Calculated properties

amorphous Si₃N₄ film surface with NH₂ and NH site densities of 4.3 and 4.3 nm⁻², respectively, reaction [C5HF6O2]* + Ru(tmm)(CO)3 → [C5HF6O2]Ru(tmm)(CO)2* + CO (Ru(tmm)(CO)3 = tricarbonyl(trimethylenemethane)ruthenium) at a full inhibitor layer of hexafluoroacetylacetone (enol) (bound by Hhfac + NH2* → C5HO2F6* + NH3; 1.7 per nm²), less one molecule per cell,, supercell area 1.16 nm², p_gas = 10 Pa | transition-state theory on optB88-vdW//r2SCAN+rVV10 (remark: not checked against measurements; its edge-sharing tetrahedra may be unusually reactive; one patch of a glass that a learned potential made; the slab has a lower form; with estimated vibrations) | log10 of the net rate per site in s⁻¹, ignoring competing reactions (150 °C): -12.6 | log10 of the net rate per site in s⁻¹, ignoring competing reactions (250 °C): -10.3 | log10 of the net rate per site in s⁻¹, ignoring competing reactions (350 °C): -8.7
amorphous InGaZnO4 (cooled at 3 K/ps), In atom (bonded to 5 O; to 4 O without the defect; 3.46 Å from the defect) at an O vacancy holding one H (charge -1; as H on metal; the missing O was bonded to 3 Ga; nearest metals Ga at 1.9 Å, Ga at 2.4 Å, Ga at 2.5 Å, Ga at 2.7 Å and Zn at 3.4 Å) | r2SCAN (remark: not checked against measurements; a learned potential made the glass; it may ionize in a larger cell; metals trap two of the electrons, and in HSE06 such forms are almost never as stable as charge +1; without the cell's charged background, about 0.2 eV higher per unit of positive charge; with the core hole its sign may differ) | initial-state In 1s binding-energy shift (relative to its element's mean in the defect-free film): 0.12 eV | initial-state In 1s binding-energy shift (relative to the same atom without the defect): -0.55 eV